DFT results

With WC, we obtain for an isolated sheet of ordered MnSe0.75Te0.25 an electronic density of states near the Fermi level (within about 0.2 eV) of 0.451 states/eV per atom, a spin polarization near EF of 44.02 % and a max. atomic spin moment ms of 1.551 Bohr magnetons.
With PW91, we obtain for MoTaAs3 (space group C2/m) (+0.5% uniaxial strain along [100]) an electronic density of states near the Fermi level (within about 0.2 eV) of 0.434 states/eV per atom.
Calculations on Pt3Cd3Ga2 (space group Pmm2) (at 16 GPa) with DFT-r2SCAN yield an electronic density of states near the Fermi level (within about 0.2 eV) of 0.304 states/eV per atom.
With DFT-PBE, we obtain for an isolated sheet of CoTe2 an electronic density of states near the Fermi level (within about 0.2 eV) of 0.653 states/eV per atom.
Calculations on Co3Ge2 (space group P-6m2) (+0.75% uniaxial strain along [0001]) with DFT (LDA) yield an electronic density of states near the Fermi level (within about 0.2 eV) of 1.066 states/eV per atom, a spin polarization near EF of -33.06 % and a max. atomic spin moment ms of 0.588 Bohr magnetons.
With LDA (VWN), we obtain for diamond-cubic Ge (space group Fd-3m) an electronic density of states near the Fermi level (within about 0.2 eV) of 0.024 states/eV per atom.
Calculations on ordered NbS0.5Se1.5 (space group P3m1) with optB88-vdW yield an electronic density of states near the Fermi level (within about 0.2 eV) of 0.956 states/eV per atom.
With DFT-PBE, we obtain for Ag3AuIn4 (space group P3m1) an electronic density of states near the Fermi level (within about 0.2 eV) of 0.316 states/eV per atom.
With DFT-PBEsol, we obtain for layered perovskite MoO4Sr2 (space group I4/mmm) (+2.4% axial strain along [110] at fixed cross-section) an electronic density of states near the Fermi level (within about 0.2 eV) of 0.401 states/eV per atom, an E_strained − E_unstrained of 5.713 meV/atom and a uniaxial stress σ (positive in tension) of 5.593 GPa.
Calculations on C2Mn6SnZn (space group P4/mmm) (uniaxial strain ∥ [100]: +3.6%) with DFT-PBEsol yield an electronic density of states near the Fermi level (within about 0.2 eV) of 0.890 states/eV per atom, a spin polarization near EF of -33.35 %, a max. atomic spin moment ms of 1.705 Bohr magnetons, an E_strained − E_unstrained of 15.66 meV/atom and a uniaxial stress σ (positive in tension) of 11.44 GPa.
Calculations on Pt3S2Se4 (space group P-3m1) (+1.5% axial strain along [11-20] at fixed cross-section) with PBE+D3(BJ) (remark: doubtful) yield an electronic density of states near the Fermi level (within about 0.2 eV) of 0.180 states/eV per atom.
Calculations on AgAlLi2 (space group F-43m) with SCAN yield an electronic density of states near the Fermi level (within about 0.2 eV) of 0.302 states/eV per atom and a mean Fermi velocity ⟨vF⟩ of 10.51 10⁵ m/s.
With DFT (LDA), we obtain for Bi2CuMgSr (space group P3m1) an electronic density of states near the Fermi level (within about 0.2 eV) of 0.445 states/eV per atom.
Calculations on L12 TaCo3 (space group Pm-3m) (at 3 GPa) with DFT-PBEsol yield an electronic density of states near the Fermi level (within about 0.2 eV) of 0.970 states/eV per atom, a mean Fermi velocity ⟨vF⟩ of 2.563 10⁵ m/s, a ħω_p (directional average) of 4.489 eV and a direction-averaged ρλ of 9.233 10⁻¹⁶ Ω m².
Calculations on Mn2Fe4CdPb (space group R-3m) (on the lattice of Mn2Fe4CdGe) with DFT-PBE yield an electronic density of states near the Fermi level (within about 0.2 eV) of 1.390 states/eV per atom, a spin polarization near EF of -18.28 % and a max. atomic spin moment ms of 2.153 Bohr magnetons.
Calculations on B4ScTa (space group Pmmm) with DFT-PBEsol yield an electronic density of states near the Fermi level (within about 0.2 eV) of 0.114 states/eV per atom.